First-principles data

compound & space group & functional & result \\
\hline
Tl$_2$BaTe$_2$ & R$\bar{3}$m & r²SCAN+rVV10 & rate of change of the band gap with pressure -76.7 meV/GPa; theoretical change in band gap per unit volumetric strain 1.90 eV; theoretical direct-gap volume deformation potential a$_V$ -0.66 eV; B 24.8 GPa \\
Sr$_6$ScCr(BO$_3$)$_6$ & R$\bar{3}$ & r²SCAN+U & rate of change of the band gap with pressure 14.6 meV/GPa; theoretical change in band gap per unit volumetric strain -1.39 eV; theoretical direct-gap volume deformation potential a$_V$ -1.21 eV; slope of ln(magnetic moment) vs. ln(volume) 0.07; B 95.2 GPa \\
HfTe$_3$O$_8$ & Ia$\bar{3}$ & r2SCAN & rate of change of the band gap with pressure -8.7 meV/GPa; theoretical change in band gap per unit volumetric strain 0.28 eV; theoretical direct-gap volume deformation potential a$_V$ 0.28 eV; B 32.6 GPa \\
C$_6$H$_8$MnO$_4$S$_2$ & P2$_1$2$_1$2 & r²SCAN+rVV10 & rate of change of the band gap with pressure -70.1 meV/GPa; theoretical change in band gap per unit volumetric strain 1.48 eV; theoretical direct-gap volume deformation potential a$_V$ 1.46 eV; slope of ln(magnetic moment) vs. ln(volume) 0.01; B 21.1 GPa \\